F on O's site in amorphous In-Ga-Zn oxide (In:Ga:Zn = 5:1:6), at an O site originally bonded to Zn at 1.90 Å, Zn at 1.93 Å, In at 2.09 Å; DD-PBE0 (remark: a learned potential made the glass; not checked against measurements; one site in one model; includes a lasting rearrangement of the glass); Fermi level, counted upwards from the conduction band minimum, at which the ion takes two electrons and parts into a neutral O vacancy and a distant ion (charge +1) 0.49 eV
the product complex of the gas-phase protolysis InCp + CH3SH → In(CH3S) + CpH, singlet; ωB97X-D3(BJ); r(H–C) for the bond made in the reaction 1.11 Å; H-C MBO (bond formed on reaction) 0.91
β-Si3N4, technetium substituting for silicon (TcSi), charge +2, spin 1/2, about Cs symmetry, nucleus: Tc with 4 N at 1.82 to 1.85 Å, part of the defect and with the most spin; HSE06 (remark: not checked against measurements); quadrupole coupling constant CQ of ⁹⁹Tc 14.9 MHz; asymmetry of the EFG tensor 0.63
pair of neutral Re and Os atoms in vacuum, lowest state found, V(r)/(Z_1Z_2e²/4πε_0r); scalar-relativistic r2SCAN (remark: not checked against measurements); V(r)/[Z₁Z₂e²/(4πε₀r)] at a separation of 0.45 Å 0.0412; V(r)/[Z₁Z₂e²/(4πε₀r)] at a separation of 0.5 Å 0.0322; V(r)/[Z₁Z₂e²/(4πε₀r)] at a separation of 0.6 Å 0.0195; V(r)/[Z₁Z₂e²/(4πε₀r)] at a separation of 0.7 Å 0.0123; V(r)/[Z₁Z₂e²/(4πε₀r)] at a separation of 0.8 Å 0.00801; V(r)/[Z₁Z₂e²/(4πε₀r)] at a separation of 0.9 Å 0.00525
quartz-type GeO2, vanadium substituting for germanium; DD-RSH-CAM (remark: this method missed its lab check); maximum stable charge state 1 e; lower limit of the stable charge states -1 e
surface-hydroxylated m-HfO2(001) (7.6 OH_br/nm²), O atom (in C4H13HfN2O; bonded to H and Hf, and to Hf of the surface) of the adsorbed product of the step O-Hf(NMe2)3* + H2O → O-Hf(NMe2)2(OH)* + HNMe2 (earlier: Hf(NMe2)4 binds at O-H and loses NMe2 as HNMe2), adsorbate coverage of 0.95 per nm²; r2SCAN ΔSCF on r2SCAN+rVV10 geometries (remark: its lab check passed, but had no case like this; the product may have lower forms); O 1s binding energy (referenced to the vacuum level of the adsorbate-free surface, calibrated to one measured line) 536.93 eV; O 1s chemical shift referenced to the substrate's own O 1s line 1.63 eV; initial-state component of the O 1s binding energy shift with respect to the substrate line 0.53 eV; screening component of the substrate-referenced oxygen 1s binding-energy shift 1.10 eV
adsorbate-free Al(111), surface Al atom (bonded to 8 Al, and to C of the adsorbate; 0.2 Å above the adsorbate-free surface's top heavy atom; one of 2 alike) beside the adsorbed product of the step Me* → CH2* + H* (earlier: Me is adsorbed alone), adsorbate coverage of 0.91 per nm²; r2SCAN ΔSCF on r2SCAN+rVV10 geometries (remark: its lab check passed, but had no case like this; the product may have lower forms); BE(Al 2p3/2) relative to the Fermi edge with single-line experimental calibration 72.66 eV; Al 2p3/2 chemical shift referenced to the substrate's own Al 2p3/2 line 0.01 eV; initial-state component of the Al 2p3/2 binding energy shift with respect to the substrate line -0.11 eV; screening component of the substrate-referenced aluminum 2p3/2 binding-energy shift 0.12 eV
Ta(NH2)I5* → TaI5* + NH2* on TaN(10-11) (ε phase, N-term.); RPBE//rev-vdW-DF2 (remark: the path may rise further; only an estimate, as no saddle converged; a reactant or product has no intact minimum); transition-state energy relative to the adsorbed reactant 0.19 eV